Simulation summary

Calculations on Ba$_{3}$HfO$_{9}$Ti$_{2}$ [P4/mmm, tetragonal] with SCAN yield an electron effective mass of 0.69 electron masses. Calculations on Hf$_{3}$O$_{8}$Zr [I$\bar{4}$2m, tetragonal] (-3% [001] uniaxial strain) with PW91 yield an electron effective mass of 0.75 electron masses. With DFT (LDA), we obtain for Na2O [Pnma] (+3% uniaxial strain along [100], other dimensions held) an electron effective mass of 0.27 electron masses. Calculations on Pb3In2O6 [I4/mmm] with AM05 (remark: doubtful) yield an electron effective mass of 0.62 electron masses. Calculations on MgO$_{6}$Sn$_{5}$ [Pm, monoclinic] with DFT-PBE yield an electron effective mass of 0.46 electron masses. With DFT-PBE, we obtain for Sr2HfTiO6 [Fm-3m] (+2.4% biaxial strain in the (001) plane, other dimensions held) an electron effective mass of 0.71 electron masses. With DFT-PBEsol, we obtain for a 2D sheet of SSeW (biaxial in-plane strain ε = -1%) an electron effective mass of 0.60 electron masses. Calculations on InS [C2/m, monoclinic] (using the InSe cell parameters) with WC yield an electron effective mass of 0.29 electron masses. Experimentally, unstrained InS (orthorhombic, Pnnm) has an electron mass of 0.4 m_e. Calculations on O$_{2}$Ti(B) [C2/m, monoclinic] ((001) in-plane biaxial strain of +1.5%) with GFN1-xTB (tight binding) (remark: doubtful) yield an electron effective mass of 2.65 electron masses. In experiments on unstrained TiO2 (anatase, I41/amd), the electron mass is 1 m_e (single crystal). Calculations on GeN$_{8}$Si$_{5}$ [Pm, monoclinic] (under biaxial strain of -4.5% in the (001) plane, other dimensions fixed) with GFN1-xTB (tight binding) yield an electron effective mass of 0.75 electron masses. With DFT (LDA), we obtain for Mo$_{2}$S$_{3}$Se [C2/m, monoclinic] ((100) in-plane biaxial strain of +1.6%) (remark: doubtful) an electron effective mass of 0.65 electron masses. Calculations on antifluorite Rb$_{2}$Se [Fm$\bar{3}$m, cubic] with DFT-PBEsol yield an electron effective mass of 0.31 electron masses. With DFT-PBE, we obtain for HfO$_{6}$TiZr [P3m1, trigonal] an electron effective mass of 2.02 electron masses. Calculations on NaO$_{3}$P [R3m, rhombohedral] with DFT-r2SCAN yield an electron effective mass of 0.58 electron masses. With rev-vdW-DF2, we obtain for Ge$_{3}$Se$_{3}$SnTe [Pm, monoclinic] (remark: doubtful) an electron effective mass of 0.38 electron masses. Calculations on K2CuBiBr6 [Fm-3m] (at 2 GPa) with RPBE yield an electron effective mass of 0.29 electron masses. With MS2, we obtain for a 2D sheet of CaH$_{2}$O$_{2}$ (using the CdH$_{2}$O$_{2}$ cell parameters) an electron effective mass of 0.77 electron masses. Calculations on GaInS$_{2}$ [I222, orthorhombic] with DFT-PBE (remark: doubtful: the gap is so narrow that the bands may be inverted) yield an electron effective mass of 0.41 electron masses. Calculations on AlAs$_{2}$Ga [P3m1, trigonal] ((0001) in-plane biaxial strain of -0.75%) with DFT-PBEsol yield an electron effective mass of 0.07 electron masses. Calculations on InPS$_{4}$ [I$\bar{4}$, tetragonal] (at 1 gigapascals) with PBEsol+D3(BJ) yield an electron effective mass of 0.39 electron masses. Calculations on InGa2AlO6 [Cm] (+1% uniaxial strain along [010]) with DFT (LDA) yield an electron effective mass of 0.25 electron masses. Calculations on a sheet of As4Se3S3 (-1% uniaxial strain along a shortest lattice vector) with DFT-PBE yield an electron effective mass of 1.04 electron masses. With PW91, we obtain for AuBaFTe [P4/nmm, tetragonal] an electron effective mass of 0.35 electron masses. Calculations on Mo$_{3}$S$_{8}$W [Imm2, orthorhombic] (+1% [100] uniaxial strain) with PBE+D3(BJ) (remark: doubtful) yield an electron effective mass of 0.59 electron masses. With DFT-PBEsol, we obtain for MoN$_{8}$WZn$_{6}$ [Pm, monoclinic] ((010) in-plane biaxial strain of +1%) (remark: doubtful) an electron effective mass of 1.53 electron masses. Calculations on CuO$_{4}$ScSi [I2$_{1}$2$_{1}$2$_{1}$, orthorhombic] (at 3 gigapascals) with DFT-PBEsol (remark: doubtful: it relaxed to a cell whose proportions differ from the given one's by over 8%) yield an electron effective mass of 0.56 electron masses. Calculations on Ba$_{3}$P$_{2}$SZn [P4/mmm, tetragonal] with DFT-r2SCAN yield an electron effective mass of 0.44 electron masses. Calculations on InN$_{5}$Sc$_{4}$ [C2/m, monoclinic] with WC yield an electron effective mass of 0.40 electron masses. Calculations on MoSe$_{4}$Te$_{4}$W$_{3}$ [Cm, monoclinic] with DFT (LDA) (remark: doubtful) yield an electron effective mass of 0.46 electron masses. With DFT-PBE, we obtain for BiSbO4 [Cmmm] an electron effective mass of 0.37 electron masses. Calculations on Ca2ZnN2 [I4/mmm] with GLLB-SC (remark: doubtful) yield an electron effective mass of 1.31 electron masses. With DFT-PBEsol, we obtain for K2NiF4-type Rb2ZnF4 [I4/mmm] an electron effective mass of 0.48 electron masses.